First-principles data

crystal; space group; system; theory; remark; result
cubic Mo3Al; No. 223; vacancy-mediated Si diffusion, initial configuration Si on Mo site plus V(Mo), ground-state pair has Si shifted to the Al site; RPBE on r2SCAN geometries; "not checked against measurements; an upper bound; activation energies built on it missed their lab check"; "migration barrier in all three dimensions 2.68 eV; peak energy of the highest impurity–vacancy exchange step, measured from the most strongly bound impurity–vacancy pair 2.00 eV"
gallium zinc oxide (amorphous, 1 Ga per 2 Zn); -; "O atom (of a hydroxyl; neighbours Zn at 2.00 Å (which has 4 O), Zn at 2.03 Å (3 O), Zn at 2.05 Å (4 O); H at 0.998 Å; 1.0 Å from the defect) at interstitial H (charge -1; as a hydroxyl; nearest metals Zn at 2.4 Å, Zn at 2.4 Å, Zn at 2.4 Å, Zn at 2.7 Å and Ga at 2.9 Å)"; HSE06 on r2SCAN geometries; "such values missed their lab check; a learned potential made the glass; it may ionize in a larger cell; metals trap two of the electrons, and in HSE06 such forms are almost never as stable as charge +1; includes a lasting rearrangement of the glass"; "¹⁷O quadrupolar coupling constant C_Q -4.74 MHz; quadrupolar asymmetry parameter ηQ 0.64"
magnesium oxide (MgO); -; Cr dopant on a Mg site (Cr_Mg), charge 0, spin 2, about D4h symmetry, nucleus: Cr with 6 O at 2.07 to 2.20 Å, part of the defect and with the most spin; PBEsol on HSE06 geometries; "transition-metal guests' couplings missed their lab check; the orbital term is left out, and may be large"; "A_iso(⁵³Cr) 28.4 MHz; anisotropic hyperfine constant b of ⁵³Cr (A∥ = a + 2b) 6.36 MHz"
hydroxylated α-cristobalite SiO2(101) (single silanols, 4.9 OH/nm²); -; "surface O atom (bonded to H and Si, and to Ta of the adsorbate; donating an H bond to O; 0.1 Å above the adsorbate-free surface's top heavy atom) beside intact adsorbed TaI5, θ = 0.61 nm⁻²"; r2SCAN ΔSCF on r2SCAN+rVV10 geometries; its lab check passed, but had no case like this; "binding energy Eb of the oxygen 1s level with respect to the vacuum level of the surface without adsorbates (calibrated to one measured line) 539.20 eV; O 1s BE shift from the substrate signal 1.22 eV; initial-state component of the O 1s binding energy shift with respect to the substrate line 1.60 eV; O 1s XPS shift due to final-state effects, measured from the substrate's own peak -0.38 eV"
zircon-type ZrSiO4; -; Bi dopant on a Si site (Bi_Si), using elemental reference phases for the atomic chemical potentials; r2SCAN with HSE06 band edges; "not converged with the cell's size; not checked against measurements"; "formation energy with the Fermi level at midgap 9.53 eV; favored charge state for the Fermi level at the gap center -1 e"
Ge(100)-(2×1) with one SH and one H on each dimer, all SH on the same side of the dimer row; -; etch step (*Ge)2(*GeH)Ge(SH) + HCl(g) → (*Ge)2GeCl(SH) + *GeH2 (HCl breaking the Ge-Ge dimer bond), starting bond lengths at the Ge site: S 2.26, Ge 2.45, Ge 2.46, Ge 2.50 Å, 1.28 nm² cell; r2SCAN+rVV10; -; "product-state length of the new Ge-Cl bond 2.21 angstrom; product-state length of the new Ge-H bond 1.52 angstrom"
H_fcc/Ru(0001) at θ_H = 1; -; "Hf atom (in a molecule with no bond to the surface; bonded to 4 I) of intact adsorbed HfI4, θ = 0.99 nm⁻²"; RPBE ΔSCF on r2SCAN+rVV10 geometries; "its lab check passed, but had no case like this; its calibration, in a metal, may not carry over; a charge-transfer final state, so the main line may lie higher; less sure for a transition metal in a compound"; Hf 4f7/2 core-level binding energy relative to EF (calibrated against one experimental peak) 16.35 eV
aqueous TaO(OH)2-OTaO(OH)2 + HF2⁻ reaction (Ta–O cleavage, Ta2O5 cluster model); -; 6 added explicit waters, c(etchant) = 1 mol/L, via initial addition of the new group to the metal; ωB97M-V/SMD//B3LYP-D4; "this method missed its lab check; includes the metal's uptake of water; the metal may hold too few waters; forms with a further bridge, which can be much lower, were left out"; "G_rel of the reactant complex (RC) at 25 °C, with the infinitely separated reactants set to zero -113.1 kJ/mol; G_rel of the 1st TS (forming Ta–F bond, 25 °C, zero at separated reactants) -70.8 kJ/mol; ΔG of the first intermediate (bond unbroken, new non-aqua ligand on the metal) vs. separated reactants at 25 °C -133.7 kJ/mol; G_rel of TS2 (Ta–F forming, 2 × H transfer, 25 °C, zero at isolated reactants) -94.3 kJ/mol; G_rel of intermediate 2 after coordination of a new non-water ligand to the metal and before bond cleavage (25 °C, reference: separated reactants) -172.0 kJ/mol; ΔG(TS3, H transfer) vs. separated reactants at 25 °C -129.1 kJ/mol"